## NaCa<sub>2</sub>Si<sub>3</sub>O<sub>8</sub>(OH) (#2), F-for-O substitution, Wyck. 2i, x/a = 0.37, y/b = 0.71, z/c = 0.35
r²SCAN with HSE06 band edges results
(+1/-1) CTL above the VBM: 5.28 eV
(+1/-1) CTL below the CBM: 1.48 eV

## In<sub>2</sub>Si<sub>2</sub>O<sub>7</sub> (#12), neutral vacancy on the In sublattice, In-rich chemical potentials
DFT (r2SCAN) results
defect formation energy: 10.68 eV

## ordered In<sub>0.125</sub>Al<sub>0.875</sub>N (#8), paired Al-on-In and In-on-Al antisites, charge: 0
DFT (r2SCAN) results
formation energy of a close antisite pair: -0.67 eV

## BaY<sub>4</sub>Si<sub>5</sub>O<sub>17</sub> (#11), Zr-for-Y substitution, 4f site at (0.35, 0.66, 0.02)
r²SCAN with HSE06 band edges results
no. of unpaired electrons for defect charge +1: 0.00
no. of unpaired electrons for defect charge 0: 1
no. of unpaired electrons for defect charge -1: 0.00

## beta-Y<sub>2</sub>Si<sub>2</sub>O<sub>7</sub> (#12), Al-for-Si substitution, at the chemical potential limit most favorable to the defect
r²SCAN with HSE06 band edges results
defect formation energy of the +2 charge state for E<sub>F</sub> at the valence band edge: 2.86 eV
defect formation energy of the +1 charge state for E<sub>F</sub> at the valence band edge: 2.35 eV
defect formation energy of the 0 charge state for E<sub>F</sub> at the valence band edge: 2.23 eV
defect formation energy of the -1 charge state for E<sub>F</sub> at the valence band edge: 3.52 eV

## 4H-SiC (#186), Sc-for-Si substitution paired with a vacancy on the C sublattice
DFT (r2SCAN) results
binding energy of the complex (Sc<sub>Si</sub><sup>-1</sup> + V<sub>C</sub><sup>+2</sup> → (Sc<sub>Si</sub>-V<sub>C</sub>)<sup>+1</sup>, > 0 is attractive): 2.53 eV
binding energy of the complex (Sc<sub>Si</sub><sup>-1</sup> + V<sub>C</sub><sup>+1</sup> → (Sc<sub>Si</sub>-V<sub>C</sub>)<sup>0</sup>, > 0 is attractive): 2.61 eV
binding energy of the complex (Sc<sub>Si</sub><sup>-1</sup> + V<sub>C</sub><sup>0</sup> → (Sc<sub>Si</sub>-V<sub>C</sub>)<sup>-1</sup>, > 0 is attractive): 2.37 eV
binding energy of the complex (Sc<sub>Si</sub><sup>-1</sup> + V<sub>C</sub><sup>-1</sup> → (Sc<sub>Si</sub>-V<sub>C</sub>)<sup>-2</sup>, > 0 is attractive): 2.32 eV

## AsPO<sub>4</sub> (#62), (001) facet, terminated by 2 O (out of PO<sub>2</sub>) over As, P (out of PO<sub>2</sub>) and O
r²SCAN+rVV10 results
displacement of surface oxygen atoms away from the middle of the slab: -0.32 Å

## GeO (#29), As-for-Ge substitution, at the chemical potential limit most favorable to the defect
r²SCAN+rVV10 with HSE06 band edges results
remark: further charges may be stable
defect formation enthalpy with the Fermi energy at midgap: 1.91 eV

## θ-Al<sub>2</sub>O<sub>3</sub>, migration of the N<sub>O</sub>–V<sub>O</sub> pair, q=+1
DFT (r2SCAN) results
remark: this method missed its lab check
E<sub>m</sub> along [0 1 0]: 2.97 eV

## TiV<sub>2</sub>C<sub>2</sub> (#71), (011) facet, terminated by V over C
DFT (r2SCAN) results
displacement of surface vanadium atoms away from the middle of the slab: -0.12 Å

## CsLiHgS<sub>2</sub> (#67), S self-interstitial
r²SCAN+rVV10 with HSE06 band edges results
(+2/+1) CTL above the VBM: 0.34 eV
(+2/+1) CTL below the CBM: 3.15 eV
(+1/0) CTL above the VBM: 0.60 eV
(+1/0) CTL below the CBM: 2.89 eV
(0/-2) CTL above the VBM: 2.77 eV
(0/-2) CTL below the CBM: 0.72 eV

## Sr<sub>2</sub>SiO<sub>3</sub>Cl<sub>2</sub> (#87), (110) facet, terminated by half a layer of Cl over 2 O
DFT (r2SCAN) results
surface energy: 0.55 J m-2